Simulation summary

Formula, Symmetry, System, observed, Method, Remark, Result
YGa3, I4/mmm, -, -, PBEsol+SOC, -, D(E) averaged from about 0.4 eV below to about 0.4 eV above EF 0.504 states/eV per atom
LuNi6Se8, Fm-3m, -, -, PBEsol, -, D(E) averaged from about 0.4 eV below to about 0.4 eV above EF 0.742 states/eV per atom; G_Hill 4.20 GPa; VRH Young's modulus 12.36 GPa; stiffness matrix element C11 81.92 GPa; stiffness matrix element C12 74.49 GPa; stiffness matrix element C44 4.55 GPa
orthorhombic Ag6CuNi3Ru6, Fmm2, -, -, HSE06, -, D(E) averaged from about 0.4 eV below to about 0.4 eV above EF 0.594 states/eV per atom
orthorhombic Co3CuHf8, C222, -, -, r2SCAN-L, -, D(E) averaged from about 0.4 eV below to about 0.4 eV above EF 1.075 states/eV per atom
orthorhombic Ge4HfPt4Zr2, Immm, -, -, r2SCAN+rVV10, -, D(E) averaged from about 0.4 eV below to about 0.4 eV above EF 0.304 states/eV per atom
ZrSeTe, P1, -, -, r2SCAN+D3(BJ), -, D(E) averaged from about 0.4 eV below to about 0.4 eV above EF 0.156 states/eV per atom; configurational energy (P21/m ordering taken as zero) -0.733 meV/atom
triclinic Ca7Ni4Sr, P1, +4.5% biaxial strain in the (100) plane, -, HSE06, -, D(E) averaged from about 0.4 eV below to about 0.4 eV above EF 0.583 states/eV per atom; E_strain 14.53 meV/atom; mean biaxial stress (tension positive) 1.516 GPa
rhombohedral As3Ba2Cu3Sr, R32, +0.5% uniaxial strain along [11-20], -, r²SCAN, -, D(E) averaged from about 0.4 eV below to about 0.4 eV above EF 0.217 states/eV per atom; E_strain 0.192 meV/atom; uniaxial stress (tension positive) 0.556 GPa
trigonal C2Cr3N4Ta3, P3m1, -, -, r²SCAN, -, D(E) averaged from about 0.4 eV below to about 0.4 eV above EF 0.363 states/eV per atom; DOS spin polarization near EF 26.65 %; maximum atom-resolved spin moment 2.645 μ_B
orthorhombic MoNiSi7Ti3, Pmm2, on the lattice of MoCo3NiSi7, -, vdW-DF2, -, D(E) averaged from about 0.4 eV below to about 0.4 eV above EF 0.484 states/eV per atom
monoclinic B2MoV, Cc, -, -, PBEsol, -, D(E) averaged from about 0.4 eV below to about 0.4 eV above EF 0.451 states/eV per atom; configurational energy (Amm2 ordering taken as zero) 14.16 meV/atom
cubic CrGa, Pm-3m, -1.6% uniaxial strain along [111], -, AM05, -, D(E) averaged from about 0.4 eV below to about 0.4 eV above EF 0.978 states/eV per atom; maximum atom-resolved spin moment 2.800 μ_B
Hf4ZrSTe9, Cm, -, -, LDA, -, D(E) averaged from about 0.4 eV below to about 0.4 eV above EF 0.275 states/eV per atom
orthorhombic In4S3Si, Cmmm, -, -, HSE06, -, D(E) averaged from about 0.4 eV below to about 0.4 eV above EF 0.255 states/eV per atom
tetragonal TiW, I41/amd, -, -, AM05, -, D(E) averaged from about 0.4 eV below to about 0.4 eV above EF 1.437 states/eV per atom
Ta2WSnS8, Cm, at 4 GPa, -, vdW-DF3-opt1, -, D(E) averaged from about 0.4 eV below to about 0.4 eV above EF 0.380 states/eV per atom
orthorhombic IrNb2O8W, Imm2, -, -, LDA, -, D(E) averaged from about 0.4 eV below to about 0.4 eV above EF 0.401 states/eV per atom
cubic CoNi2O4, Fd-3m, on the lattice of CoFe2O4, -, PBEsol, doubtful, D(E) averaged from about 0.4 eV below to about 0.4 eV above EF 0.396 states/eV per atom; DOS spin polarization near EF -80.47 %; maximum atom-resolved spin moment 2.284 μ_B
orthorhombic CoNi4PdPt2Si4, Amm2, -0.5% biaxial strain in the (001) plane, -, optB86b-vdW, -, D(E) averaged from about 0.4 eV below to about 0.4 eV above EF 0.350 states/eV per atom
orthorhombic Ge4Ni4Y3, Immm, -, -, OFR2, -, D(E) averaged from about 0.4 eV below to about 0.4 eV above EF 0.594 states/eV per atom
tetragonal Ag2BaCuF8, I-4, -, -, PBEsol, -, D(E) averaged from about 0.4 eV below to about 0.4 eV above EF 0.292 states/eV per atom; DOS spin polarization near EF 34.80 %; maximum atom-resolved spin moment 0.497 μ_B
orthorhombic AgBa2CoN2, Pmmm, -, -, r²SCAN, -, D(E) averaged from about 0.4 eV below to about 0.4 eV above EF 0.476 states/eV per atom; maximum atom-resolved spin moment 1.558 μ_B
tetragonal Fe6N2NiPt, I4/mmm, -, -, BEEF-vdW, -, D(E) averaged from about 0.4 eV below to about 0.4 eV above EF 0.918 states/eV per atom; DOS spin polarization near EF -64.44 %; maximum atom-resolved spin moment 2.524 μ_B
monoclinic Ge3Hf2SiV6, C2, -, -, LDA, -, D(E) averaged from about 0.4 eV below to about 0.4 eV above EF 0.933 states/eV per atom
Fe4PdPtB4, P4/m, spins ferromagnetic, -, r²SCAN, -, D(E) averaged from about 0.4 eV below to about 0.4 eV above EF 0.569 states/eV per atom; DOS spin polarization near EF -43.95 %; maximum atom-resolved spin moment 2.641 μ_B
orthorhombic strontium molybdenum trioxide, -, -1.6% biaxial strain in the (001) plane, -, EV93, -, D(E) averaged from about 0.4 eV below to about 0.4 eV above EF 0.394 states/eV per atom
rhombohedral Ag3AuCaIn2Mg, R-3m, -, -, r²SCAN, -, D(E) averaged from about 0.4 eV below to about 0.4 eV above EF 0.301 states/eV per atom
trigonal Mo2STe7V2, P3m1, +0.5% uniaxial strain along [0001], -, rev-vdW-DF2, -, D(E) averaged from about 0.4 eV below to about 0.4 eV above EF 0.489 states/eV per atom; DOS spin polarization near EF -9.84 %; maximum atom-resolved spin moment 0.812 μ_B; E_strain 0.049 meV/atom; uniaxial stress (tension positive) 0.186 GPa
monoclinic molybdenum(IV) telluride, P21/m, at 2 GPa, -, LDA, -, D(E) averaged from about 0.4 eV below to about 0.4 eV above EF 0.392 states/eV per atom
hexagonal La2NiPdPt8, P-6m2, -, -, SCAN+rVV10, -, D(E) averaged from about 0.4 eV below to about 0.4 eV above EF 0.690 states/eV per atom
tetragonal CrIr2Ni, I-4m2, -, -, PBEsol, -, D(E) averaged from about 0.4 eV below to about 0.4 eV above EF 1.238 states/eV per atom; maximum atom-resolved spin moment 1.499 μ_B
tetragonal iron(III) phosphide, I4/mmm, -, "FeP (MnP type, Pnma): ordered moment = 0.41 μB (for Fe, double helix)", r²SCAN, -, D(E) averaged from about 0.4 eV below to about 0.4 eV above EF 0.778 states/eV per atom; G_Hill 49.43 GPa; VRH Young's modulus 128.8 GPa; maximum atom-resolved spin moment 2.711 μ_B; νH 0.303; longitudinal acoustic velocity (polycrystalline average) 5.761 km/s